Simulation summary

1. Br6 In1 Li1 Zr1 [#163]: r2SCAN+rVV10 density of states effective mass for electrons 2.6 m_e, effective density of states in the conduction band at 300 K 1e+20 cm^-3, energy of the next conduction band above the lowest one 0.12 eV, effective hole mass 0.67 m_e, valence-band density-of-states effective mass 0.65 m_e, Nv at 300 K 1.3e+19 cm^-3
2. In1 La1 O6 W1 [#163]: r2SCAN meta-GGA density of states effective mass for electrons 0.99 m_e, effective density of states in the conduction band at 300 K 2.5e+19 cm^-3, energy of the next conduction band above the lowest one 0.03 eV, effective hole mass 5.1 m_e, valence-band density-of-states effective mass 7.2 m_e, Nv at 300 K 4.9e+20 cm^-3
3. SrMg2N2 [P-3m1]: r2SCAN meta-GGA density of states effective mass for electrons 0.51 m_e, effective density of states in the conduction band at 300 K 9.2e+18 cm^-3, energy of the next conduction band above the lowest one 2.13 eV, effective hole mass 1.3 m_e, valence-band density-of-states effective mass 3.7 m_e, Nv at 300 K 1.8e+20 cm^-3
4. La4 O4 S2 Se1 [#38]: r2SCAN meta-GGA density of states effective mass for electrons 0.91 m_e, effective density of states in the conduction band at 300 K 2.2e+19 cm^-3, energy of the next conduction band above the lowest one 0.53 eV, effective hole mass 1.2 m_e, valence-band density-of-states effective mass 1.6 m_e, Nv at 300 K 5.1e+19 cm^-3
5. Ba3 Ca1 N6 Re2 [#164]: r2SCAN meta-GGA density of states effective mass for electrons 2.0 m_e, effective density of states in the conduction band at 300 K 7.1e+19 cm^-3, energy of the next conduction band above the lowest one 0.00 eV, effective hole mass 1.7 m_e, valence-band density-of-states effective mass 1.7 m_e, Nv at 300 K 5.6e+19 cm^-3
6. Cl1 Mo1 O4 Pr1 [#14]: r2SCAN meta-GGA density of states effective mass for electrons 4.8 m_e, effective density of states in the conduction band at 300 K 2.6e+20 cm^-3, energy of the next conduction band above the lowest one 0.00 eV, effective hole mass 1.9 m_e, valence-band density-of-states effective mass 2.4 m_e, Nv at 300 K 9.1e+19 cm^-3
7. O1 Si1 Y1 [#166]: r2SCAN meta-GGA density of states effective mass for electrons 3.2 m_e, effective density of states in the conduction band at 300 K 1.4e+20 cm^-3, energy of the next conduction band above the lowest one 0.41 eV, effective hole mass 0.94 m_e, valence-band density-of-states effective mass 1.9 m_e, Nv at 300 K 6.4e+19 cm^-3
8. F8 Mg1 Rb6 [#225]: r2SCAN meta-GGA density of states effective mass for electrons 0.66 m_e, effective density of states in the conduction band at 300 K 1.3e+19 cm^-3, energy of the next conduction band above the lowest one 2.52 eV, effective hole mass 5.7 m_e, valence-band density-of-states effective mass 17 m_e, Nv at 300 K 1.8e+21 cm^-3
9. Tl2HgVCl6 [I4/m]: r2SCAN+U+rVV10 density of states effective mass for electrons 0.45 m_e, effective density of states in the conduction band at 300 K 7.5e+18 cm^-3, energy distance to the next-lowest conduction band with the same spin orientation 2.37 eV, separation between the spin-up and spin-down conduction band minima 0.16 eV, effective hole mass 5.8 m_e, valence-band density-of-states effective mass 6.0 m_e
10. Ca1 Cl6 Cr1 Cs1 [#149]: r2SCAN+U+rVV10 density of states effective mass for electrons 9.8 m_e, effective density of states in the conduction band at 300 K 7.7e+20 cm^-3, energy distance to the next-lowest conduction band with the same spin orientation 0.00 eV, separation between the spin-up and spin-down conduction band minima 1.34 eV, effective hole mass 15 m_e, valence-band density-of-states effective mass 7.6 m_e
11. F6 K1 Se1 [#166]: r2SCAN meta-GGA density of states effective mass for electrons 4.5 m_e, effective density of states in the conduction band at 300 K 2.4e+20 cm^-3, energy distance to the next-lowest conduction band with the same spin orientation 0.07 eV, effective hole mass 35 m_e, valence-band density-of-states effective mass 17 m_e, Nv at 300 K 1.7e+21 cm^-3
12. Cl6 H3 Tl1 [#160]: r2SCAN+rVV10 density of states effective mass for electrons 7.2 m_e, effective density of states in the conduction band at 300 K 4.9e+20 cm^-3, effective hole mass 5.1 m_e, valence-band density-of-states effective mass 8.3 m_e, Nv at 300 K 6e+20 cm^-3, splitting of the top two valence bands 0.00 eV
13. Bi2 Eu2 K1 Rb1 [#99]: r2SCAN+rVV10 density of states effective mass for electrons 0.46 m_e, effective density of states in the conduction band at 300 K 7.9e+18 cm^-3, energy distance to the next-lowest conduction band with the same spin orientation 0.14 eV, separation between the spin-up and spin-down conduction band minima 0.06 eV, valence-band density-of-states effective mass 40 m_e, Nv at 300 K 6.4e+21 cm^-3
14. Cr1 K3 Pu2 S6 [#12]: r2SCAN meta-GGA density of states effective mass for electrons 3.0 m_e, effective density of states in the conduction band at 300 K 1.3e+20 cm^-3, energy distance to the next-lowest conduction band with the same spin orientation 0.00 eV, separation between the spin-up and spin-down conduction band minima 1.00 eV, effective hole mass 2.8 m_e, valence-band density-of-states effective mass 1.8 m_e
15. Fe4 O8 Sr1 [#2]: r2SCAN+U density of states effective mass for electrons 4.3 m_e, effective density of states in the conduction band at 300 K 2.2e+20 cm^-3, energy distance to the next-lowest conduction band with the same spin orientation 0.86 eV, separation between the spin-up and spin-down conduction band minima 0.23 eV, effective hole mass 2.4 m_e, valence-band density-of-states effective mass 3.0 m_e
16. Cs2 Li2 Se4 Ti1 [#21]: r2SCAN+rVV10 density of states effective mass for electrons 2.4 m_e, effective density of states in the conduction band at 300 K 9.5e+19 cm^-3, energy of the next conduction band above the lowest one 0.05 eV, effective hole mass 1.1 m_e, valence-band density-of-states effective mass 1.1 m_e, Nv at 300 K 2.7e+19 cm^-3
17. TlPO4 [Cmcm]: r2SCAN meta-GGA density of states effective mass for electrons 0.34 m_e, effective density of states in the conduction band at 300 K 4.9e+18 cm^-3, energy of the next conduction band above the lowest one 2.99 eV, effective hole mass 1.8 m_e, valence-band density-of-states effective mass 1.8 m_e, Nv at 300 K 5.9e+19 cm^-3
18. C4H3Cl2NS [P21/c]: r2SCAN+rVV10 density of states effective mass for electrons 3.1 m_e, effective density of states in the conduction band at 300 K 1.4e+20 cm^-3, energy of the next conduction band above the lowest one 0.00 eV, effective hole mass 3.6 m_e, valence-band density-of-states effective mass 4.4 m_e, Nv at 300 K 2.3e+20 cm^-3
19. Li2Fe2SiO6 [C222]: r2SCAN+U density of states effective mass for electrons 15 m_e, effective density of states in the conduction band at 300 K 1.5e+21 cm^-3, energy distance to the next-lowest conduction band with the same spin orientation 0.00 eV, effective hole mass 3.4 m_e, valence-band density-of-states effective mass 3.3 m_e, Nv at 300 K 1.5e+20 cm^-3
20. TiAs2O7 [C2/c]: r2SCAN meta-GGA density of states effective mass for electrons 1.9 m_e, effective density of states in the conduction band at 300 K 6.4e+19 cm^-3, energy of the next conduction band above the lowest one 0.09 eV, effective hole mass 3.9 m_e, valence-band density-of-states effective mass 5.5 m_e, Nv at 300 K 3.2e+20 cm^-3
21. Na2Ba2B10O17(OH)2 [C2]: r2SCAN meta-GGA density of states effective mass for electrons 0.65 m_e, effective density of states in the conduction band at 300 K 1.3e+19 cm^-3, energy of the next conduction band above the lowest one 1.36 eV, effective hole mass 17 m_e, valence-band density-of-states effective mass 11 m_e, Nv at 300 K 8.8e+20 cm^-3
22. BaPbSe2 [Pmm2]: r2SCAN+rVV10 density of states effective mass for electrons 0.35 m_e, effective density of states in the conduction band at 300 K 5.3e+18 cm^-3, energy of the next conduction band above the lowest one 0.37 eV, effective hole mass 0.45 m_e, valence-band density-of-states effective mass 0.53 m_e, Nv at 300 K 9.6e+18 cm^-3
23. C6 Cs2 N6 Os1 Zn1 [#225]: r2SCAN meta-GGA density of states effective mass for electrons 10 m_e, effective density of states in the conduction band at 300 K 8.3e+20 cm^-3, energy of the next conduction band above the lowest one 0.00 eV, effective hole mass 1.9 m_e, valence-band density-of-states effective mass 9.2 m_e, Nv at 300 K 7.1e+20 cm^-3
24. F6 Fr2 Rb1 Yb1 [#225]: r2SCAN meta-GGA density of states effective mass for electrons 23 m_e, effective density of states in the conduction band at 300 K 2.8e+21 cm^-3, energy distance to the next-lowest conduction band with the same spin orientation 3.37 eV, separation between the spin-up and spin-down conduction band minima 3.39 eV, valence-band density-of-states effective mass 40 m_e, Nv at 300 K 6.4e+21 cm^-3